Task: estimate the LAK on r²SCAN geometries result for an H atom (neighbours Zn at 1.84 Å (which has 3 O), In at 1.94 Å (5 O), Zn at 1.97 Å (3 O); nearest O at 2.73 and 2.74 Å) at an O vacancy holding two H (charge +2; as one H on metal and a hydroxyl; the missing O was bonded to 1 In and 3 Zn; nearest metals Zn at 1.9 Å, In at 1.9 Å, Zn at 2.0 Å, Zn at 3.1 Å and Zn at 3.2 Å) in low-density amorphous InGaZnO₄ (4.75 g/cm³) (remark: such values missed their lab check, which had only other elements; a learned potential made the glass; the sign means little, as η is near 1).
Answer: quadrupole coupling C_Q of ²H 0.040 MHz and field-gradient asymmetry η 0.97

Q: What does LAK on r²SCAN geometries give for an H atom (of a hydroxyl; nearest O at 0.988 and 1.72 Å; its O has In at 2.11 Å (which has 5 O), In at 2.14 Å (6 O)) at interstitial H (charge +1; as a hydroxyl; nearest metals In at 2.4 Å, In at 2.6 Å, In at 2.8 Å, In at 2.9 Å and In at 3.4 Å) in amorphous In-Ga-Zn oxide (In:Ga:Zn = 3:1:2) (remark: such values missed their lab check, which had only other elements; a learned potential made the glass)?
A: The quadrupole coupling C_Q of ²H is 0.222 MHz and the field-gradient asymmetry η is 0.09.

Task: estimate the HSE06 on r²SCAN geometries result for an H atom (of a hydroxyl; nearest O at 0.970 and 2.33 Å; its O has Ga at 2.00 Å (which has 6 O), In at 2.17 Å (4 O)) at interstitial H (charge -1; as a hydroxyl; nearest metals In at 2.6 Å, Ga at 2.6 Å, Ga at 2.8 Å, In at 2.8 Å and In at 3.1 Å) in amorphous In-Ga-Zn oxide (In:Ga:Zn = 10:1:1) (remark: such values missed their lab check, which had only other elements; a learned potential made the glass; it may ionize in a larger cell; metals trap two of the electrons, and in HSE06 such forms are almost never as stable as charge +1; includes a lasting rearrangement of the glass).
Answer: quadrupole coupling C_Q of ²H 0.289 MHz and field-gradient asymmetry η 0.06

Task: estimate the LAK on r²SCAN geometries result for an H atom (neighbours Zn at 1.61 Å (which has 3 O), In at 2.17 Å (5 O); nearest O at 2.42 and 2.53 Å) at interstitial H (charge -1; as H on metal; nearest metals Zn at 1.6 Å, In at 2.2 Å, Ga at 2.2 Å, Ga at 3.3 Å and Zn at 3.6 Å) in a-In–Ga–Zn–O with cation ratio In:Ga:Zn = 1:2:1 (remark: such values missed their lab check, which had only other elements; a learned potential made the glass; usually not the lowest form at this charge; includes a lasting rearrangement of the glass).
Answer: quadrupole coupling C_Q of ²H 0.065 MHz and field-gradient asymmetry η 0.33

Task: estimate the r²SCAN result for an H atom (neighbours Ga at 1.61 Å (which has 4 O); nearest O at 2.60 and 2.75 Å) at an O vacancy holding one H (charge +1; as H on metal; the missing O was bonded to 3 Ga; nearest metals Ga at 1.9 Å, Ga at 2.4 Å, Ga at 2.6 Å, Ga at 3.0 Å and Zn at 3.3 Å) in Ga-Zn-O in the amorphous phase (Ga:Zn at. ratio 2:1) (remark: such values missed their lab check, which had only other elements; a learned potential made the glass; includes a lasting rearrangement of the glass).
Answer: quadrupole coupling C_Q of ²H 0.063 MHz and field-gradient asymmetry η 0.12

Task: estimate the LAK on r²SCAN geometries result for an H atom (of a hydroxyl; nearest O at 0.978 and 2.06 Å; its O has Zn at 1.97 Å (which has 4 O), Ga at 2.07 Å (5 O), Ga at 2.11 Å (5 O)) at an O vacancy holding two H (charge +2; as one H on metal and a hydroxyl; the missing O was bonded to 1 In and 3 Zn; nearest metals In at 2.0 Å, Zn at 2.1 Å, Zn at 2.3 Å, Zn at 2.8 Å and Zn at 3.1 Å) in a-In–Ga–Zn–O with cation ratio In:Ga:Zn = 3:1:1 (remark: such values missed their lab check, which had only other elements; a learned potential made the glass).
Answer: quadrupole coupling C_Q of ²H 0.260 MHz and field-gradient asymmetry η 0.02

Q: What does HSE06 on r²SCAN geometries give for an H atom (of a hydroxyl; nearest O at 0.973 and 2.54 Å; its O has In at 2.17 Å (which has 6 O), In at 2.24 Å (6 O), In at 2.34 Å (6 O); H at 1.79 Å) at an O vacancy holding two H (charge +2; as one H on metal and a hydroxyl; the missing O was bonded to 3 In and 1 Zn; nearest metals In at 2.0 Å, In at 2.5 Å, In at 2.6 Å, Zn at 2.6 Å and In at 3.6 Å) in a-In–Ga–Zn–O with cation ratio In:Ga:Zn = 5:1:3 (remark: such values missed their lab check, which had only other elements; a learned potential made the glass)?
A: The quadrupole coupling C_Q of ²H is 0.278 MHz and the field-gradient asymmetry η is 0.04.

Task: estimate the HSE06 on r²SCAN geometries result for an H atom (neighbours Zn at 1.56 Å (which has 3 O); nearest O at 2.53 and 2.73 Å) at an O vacancy holding two H (charge 0; as two H on metals; the missing O was bonded to 2 Ga and 2 Zn; nearest metals Ga at 1.9 Å, Zn at 2.3 Å, Zn at 2.7 Å, Zn at 3.0 Å and Ga at 3.0 Å) in Ga-Zn-O in the amorphous phase (Ga:Zn at. ratio 1:1) (remark: such values missed their lab check, which had only other elements; a learned potential made the glass).
Answer: quadrupole coupling C_Q of ²H 0.070 MHz and field-gradient asymmetry η 0.03

Task: estimate the HSE06 on r²SCAN geometries result for an H atom (neighbours Ga at 1.60 Å (which has 3 O), Zn at 1.91 Å (3 O); nearest O at 2.45 and 2.60 Å) at interstitial H (charge -1; as H on metal; nearest metals Ga at 1.6 Å, Zn at 1.9 Å, Zn at 2.6 Å, Ga at 2.7 Å and Ga at 3.1 Å) in a-In–Ga–Zn–O with cation ratio In:Ga:Zn = 1:3:6 (remark: such values missed their lab check, which had only other elements; a learned potential made the glass; usually not the lowest form at this charge).
Answer: quadrupole coupling C_Q of ²H 0.076 MHz and field-gradient asymmetry η 0.06

Q: What does r²SCAN give for an H atom (neighbours Zn at 1.76 Å (which has 3 O), In at 1.84 Å (5 O); nearest O at 2.59 and 2.60 Å) at an O vacancy holding one H (charge +1; as H on metal; the missing O was bonded to 3 In and 1 Zn; nearest metals Zn at 2.2 Å, In at 2.2 Å, In at 2.3 Å, In at 2.3 Å and Zn at 3.4 Å) in In-Zn-O in the amorphous phase (In:Zn at. ratio 2:1) (remark: such values missed their lab check, which had only other elements; a learned potential made the glass)?
A: The quadrupole coupling C_Q of ²H is 0.063 MHz and the field-gradient asymmetry η is 0.23.

Q: What does r²SCAN give for an H atom (neighbours Zn at 1.70 Å (which has 3 O), Zn at 1.75 Å (3 O), In at 2.39 Å (5 O); nearest O at 2.67 and 2.76 Å) at interstitial H (charge -1; as H on metal; nearest metals Zn at 1.7 Å, Zn at 1.8 Å, In at 2.4 Å, In at 3.2 Å and Ga at 3.2 Å) in a-In–Ga–Zn–O with cation ratio In:Ga:Zn = 4:2:3 (remark: such values missed their lab check, which had only other elements; a learned potential made the glass; usually not the lowest form at this charge; includes a lasting rearrangement of the glass)?
A: The quadrupole coupling C_Q of ²H is 0.049 MHz and the field-gradient asymmetry η is 0.65.

Q: What does LAK on r²SCAN geometries give for an H atom (of a hydroxyl; nearest O at 0.974 and 2.27 Å; its O has Zn at 2.05 Å (which has 4 O), In at 2.15 Å (4 O), Zn at 2.24 Å (5 O)) at interstitial H (charge -1; as a hydroxyl; nearest metals Zn at 2.4 Å, Zn at 2.5 Å, In at 2.5 Å, Zn at 2.5 Å and In at 2.9 Å) in amorphous In-Ga-Zn oxide (In:Ga:Zn = 5:1:6) (remark: such values missed their lab check, which had only other elements; a learned potential made the glass; metals trap two of the electrons, and in HSE06 such forms are almost never as stable as charge +1; includes a lasting rearrangement of the glass)?
A: The quadrupole coupling C_Q of ²H is 0.272 MHz and the field-gradient asymmetry η is 0.04.

Q: What does LAK on r²SCAN geometries give for an H atom (neighbours In at 1.94 Å (which has 5 O), In at 2.03 Å (5 O); nearest O at 2.48 and 2.59 Å) at an O vacancy holding one H (charge +1; as H on metal; the missing O was bonded to 4 In; nearest metals In at 2.0 Å, In at 2.1 Å, In at 2.4 Å, In at 2.4 Å and In at 3.7 Å) in amorphous In₂O₃ (a-In₂O₃) (remark: such values missed their lab check, which had only other elements; a learned potential made the glass)?
A: The quadrupole coupling C_Q of ²H is 0.047 MHz and the field-gradient asymmetry η is 0.16.

Task: estimate the HSE06 on r²SCAN geometries result for an H atom (of a hydroxyl; nearest O at 1.022 and 1.50 Å; its O has Ga at 1.94 Å (which has 5 O), In at 2.18 Å (6 O), In at 2.54 Å (6 O)) at interstitial H (charge +1; as a hydroxyl; nearest metals Ga at 2.4 Å, Ga at 2.5 Å, In at 2.5 Å, In at 2.6 Å and Ga at 3.1 Å) in In-Ga-O in the amorphous phase (In:Ga at. ratio 1:1) (remark: such values missed their lab check, which had only other elements; a learned potential made the glass).
Answer: quadrupole coupling C_Q of ²H 0.142 MHz and field-gradient asymmetry η 0.06

Q: What does r²SCAN give for an H atom (of a hydroxyl; nearest O at 1.004 and 1.64 Å; its O has Zn at 2.04 Å (which has 4 O), In at 2.17 Å (4 O), In at 2.35 Å (6 O)) at an O vacancy holding two H (charge +2; as one H on metal and a hydroxyl; the missing O was bonded to 2 In and 2 Zn; nearest metals Zn at 2.0 Å, In at 2.1 Å, In at 2.6 Å, Zn at 3.0 Å and Zn at 3.0 Å) in amorphous In-Zn oxide (In:Zn = 1:2) (remark: such values missed their lab check, which had only other elements; a learned potential made the glass)?
A: The quadrupole coupling C_Q of ²H is 0.187 MHz and the field-gradient asymmetry η is 0.06.

Task: estimate the r²SCAN result for an H atom (neighbours Ga at 1.76 Å (which has 4 O), In at 2.08 Å (5 O); nearest O at 2.53 and 2.58 Å) at interstitial H (charge -1; as H on metal; nearest metals Ga at 1.8 Å, In at 2.1 Å, Zn at 2.6 Å, Zn at 2.7 Å and In at 3.0 Å) in a-In–Ga–Zn–O with cation ratio In:Ga:Zn = 2:1:1 (remark: such values missed their lab check, which had only other elements; a learned potential made the glass; usually not the lowest form at this charge).
Answer: quadrupole coupling C_Q of ²H 0.049 MHz and field-gradient asymmetry η 0.16

Task: estimate the HSE06 on r²SCAN geometries result for an H atom (neighbours Ga at 1.54 Å (which has 3 O), Ga at 1.81 Å (5 O); nearest O at 2.41 and 2.50 Å) at interstitial H (charge -1; as H on metal; nearest metals Ga at 1.5 Å, Ga at 1.8 Å, Ga at 3.0 Å, Ga at 3.1 Å and Ga at 3.2 Å) in amorphous Ga-Zn oxide (Ga:Zn = 5:1) (remark: such values missed their lab check, which had only other elements; a learned potential made the glass; usually not the lowest form at this charge).
Answer: quadrupole coupling C_Q of ²H 0.118 MHz and field-gradient asymmetry η 0.08

Q: What does HSE06 on r²SCAN geometries give for an H atom (neighbours Ga at 1.62 Å (which has 3 O), Zn at 2.16 Å (5 O), Zn at 2.18 Å (4 O); nearest O at 2.56 and 2.59 Å) at an O vacancy holding one H (charge +1; as H on metal; the missing O was bonded to 1 Ga and 3 Zn; nearest metals Ga at 1.7 Å, Zn at 2.1 Å, Zn at 2.1 Å, Zn at 2.3 Å and Ga at 3.0 Å) in amorphous In-Ga-Zn oxide (In:Ga:Zn = 1:3:2) (remark: such values missed their lab check, which had only other elements; a learned potential made the glass)?
A: The quadrupole coupling C_Q of ²H is 0.059 MHz and the field-gradient asymmetry η is 0.11.

Q: What does HSE06 on r²SCAN geometries give for an H atom (of a hydroxyl; nearest O at 1.002 and 1.64 Å; its O has Ga at 1.87 Å (which has 4 O), Ga at 1.95 Å (5 O)) at interstitial H (charge +1; as a hydroxyl; nearest metals Ga at 2.4 Å, Ga at 2.4 Å, Ga at 2.7 Å, Ga at 2.7 Å and Ga at 2.7 Å) in amorphous Ga₂O₃ (a-Ga₂O₃) (remark: such values missed their lab check, which had only other elements; a learned potential made the glass)?
A: The quadrupole coupling C_Q of ²H is 0.184 MHz and the field-gradient asymmetry η is 0.07.